- ordered Ga₀.₈Al₀.₂Sb [R3m]: SevenNet-l3i5+D3(BJ) (machine-learned potential) Hill shear modulus 16.48 GPa, polycrystalline Young's modulus (Hill) 43.94 GPa, c11 67.92 GPa, c12 32.57 GPa, c13 30.11 GPa, c33 73.07 GPa
- GaAl₄P₄As [R3m], (112̄0)-oriented surface, 5.8 Å film: r2SCAN electron affinity 5.02 eV